{"formula": "SnSb2O6", "sg": "R3", "case": "R3 order with 45% unlike pairs", "xc": "PBEsol", "E_rel (reference: R3 ordering, 50% unlike pairs) [meV per atom]": -7.520}